DFT results

KVO2F2 (space group P21/m, No. 11) was studied in DFT-r2SCAN, where its number of electrons in occupied 2p states per F atom equals 5.6 and its DOS-weighted average of E − E_VBM over occupied F 2p states equals -2.76 eV. Rb2CrF5 (space group Pnma, No. 62) was studied in r2SCAN+U, where its number of electrons in occupied 4p states per Rb atom equals 6.0, its DOS-weighted average of E − E_VBM over occupied Rb 4p states equals -8.69 eV, its number of electrons in occupied 3d states per Cr atom equals 3.9, its DOS-weighted average of E − E_VBM over occupied Cr 3d states equals -1.96 eV, its number of electrons in occupied 2p states per F atom equals 5.7 and its DOS-weighted average of E − E_VBM over occupied F 2p states equals -3.28 eV.